Calculations on Al₇Ni₁₆Zr₆ (Fm3̄m) with r2SCAN meta-GGA yield a theoretical band gap of 0.00 eV.
Calculations on IrTaTiV (F4̄3m) with r2SCAN meta-GGA yield a mean Bader charge (Ti) of 1.34 e, a mean Bader charge (Ta) of 0.78 e, a mean Bader charge (V) of 0.38 e and a mean Bader charge (Ir) of -2.50 e.